First-principles data

When the beryllium zinc oxide Be<sub>3</sub>ZnO<sub>4</sub> (Amm2) is calculated with DFT-LDA, the hole mass (harmonic mean over directions) is 1.309 m_e.

We ran PBE+D3(BJ) on NaBiCl<sub>4</sub> (sodium tetrachlorobismuthate) (C2/m) (remark: doubtful) and found that its hole mass (harmonic mean over directions) is 2.210 m_e.

When the cadmium titanium tin oxide Cd<sub>2</sub>TiSnO<sub>6</sub> (R3) is calculated with DFT (PBE), the hole mass (harmonic mean over directions) is 1.275 m_e.

When the hafnium tin oxide HfSnO<sub>4</sub> (P-4m2) is calculated with DFT-LDA, the hole mass (harmonic mean over directions) is 1.706 m_e.

We ran optB86b-vdW on ordered Mg<sub>0.5</sub>Cd<sub>0.5</sub>Cl<sub>2</sub> (C2/m) and found that its hole mass (harmonic mean over directions) is 1.473 m_e.

When ordered Li<sub>2</sub>Mg<sub>0.5</sub>Zn<sub>0.5</sub>Si<sub>0.5</sub>Ge<sub>0.5</sub>O<sub>4</sub> (Pm) is calculated with DFT (PBEsol) (remark: doubtful), the hole mass (harmonic mean over directions) is 2.859 m_e.

We ran r2SCAN+rVV10 on ordered SnZr<sub>0.5</sub>Ti<sub>0.5</sub>O<sub>3</sub> (R3m) and found that its hole mass (harmonic mean over directions) is 0.726 m_e, its shear modulus (Hill average) is 45.19 GPa, its Young's modulus (Hill average) is 121.2 GPa, its elastic constant C11 is 243.7 GPa, its elastic constant C12 is 125.3 GPa and its elastic constant C13 is 71.23 GPa.

We ran revPBE on HfZrCl8 (P2) (remark: doubtful) and found that its hole mass (harmonic mean over directions) is 2.139 m_e.

We ran RPBE on the rubidium platinum sulfide Rb<sub>2</sub>Pt<sub>3</sub>S<sub>4</sub> (Fmmm) (remark: doubtful) and found that its hole mass (harmonic mean over directions) is 1.610 m_e.

When ordered AlP<sub>0.25</sub>Sb<sub>0.25</sub>As<sub>0.5</sub> (Cm) is calculated with DFT (PBE), the hole mass (harmonic mean over directions) is 0.238 m_e, the shear modulus (Hill average) is 37.81 GPa, the Young's modulus (Hill average) is 94.91 GPa, the highest zone-centre vibration of the computed cell is 399.9 cm⁻¹, the energy of mixing from Al4PAs3 and Al4PSb3 in the Cm structure is 20.80 meV/atom and the Poisson's ratio (Hill average) is 0.255.

When CsKAgSbCl<sub>6</sub> (F-43m) is calculated with PW91, the hole mass (harmonic mean over directions) is 0.422 m_e.

We ran mBJ on ordered Pb<sub>2</sub>Hf<sub>0.5</sub>Zr<sub>0.5</sub>SnO<sub>6</sub> (Amm2) and found that its hole mass (harmonic mean over directions) is 0.754 m_e.

We ran DFT-LDA on a nanosheet of PbBr<sub>2</sub> (lead dibromide) (Pnma) (2-layer slab) (remark: doubtful) and found that its hole mass (harmonic mean over directions) is 1.264 m_e.

When ordered Mg<sub>0.5</sub>Zn<sub>0.5</sub>Ge<sub>0.5</sub>Si<sub>0.5</sub>O<sub>3</sub> (R3) is calculated with WC, the hole mass (harmonic mean over directions) is 2.871 m_e.

We ran PBE+D3(BJ) on a nanosheet of ordered BiSbS<sub>1.5</sub>TeSe<sub>0.5</sub> (Cm) (2-layer slab) (remark: doubtful) and found that its hole mass (harmonic mean over directions) is 0.532 m_e.

When a nanosheet of Cu<sub>2</sub>WS<sub>2</sub>Se<sub>2</sub> (Cmm2) (2-layer slab) is calculated with PBE+D3(BJ), the hole mass (harmonic mean over directions) is 0.545 m_e.

We ran DFT (r2SCAN) on ordered Ga<sub>0.8</sub>Al<sub>0.2</sub>As (Imm2) and found that its hole mass (harmonic mean over directions) is 0.150 m_e.

When ordered In<sub>0.75</sub>Ga<sub>0.25</sub>Se (Pm) is calculated with PBE+D3(BJ), the hole mass (harmonic mean over directions) is 0.114 m_e, the shear modulus (Hill average) is 15.96 GPa and the Young's modulus (Hill average) is 40.23 GPa.

We ran PBE+D3(BJ) on 3R-MoSSe (R3m) and found that its hole mass (harmonic mean over directions) is 0.767 m_e.

We ran DFT (PBEsol) on HfSn2GeO8 (Pmmm) and found that its hole mass (harmonic mean over directions) is 1.739 m_e.

We ran PBE+D3(BJ) on a nanosheet of 1T-SnSSe (4-layer slab) and found that its hole mass (harmonic mean over directions) is 0.426 m_e.

When Hg2AlIn3Se8 (C2) is calculated with PBE+D3, the hole mass (harmonic mean over directions) is 0.214 m_e.

When CsRbSnBr<sub>2</sub>Cl<sub>4</sub> (I-4m2) is calculated with DFT (PBE) (remark: doubtful), the hole mass (harmonic mean over directions) is 1.587 m_e.

We ran rev-vdW-DF2 on the cadmium nickel bromide CdNi<sub>2</sub>Br<sub>6</sub> (C2/m) and found that its hole mass (harmonic mean over directions) is 1.337 m_e and its largest spin moment on one atom is 1.351 μB.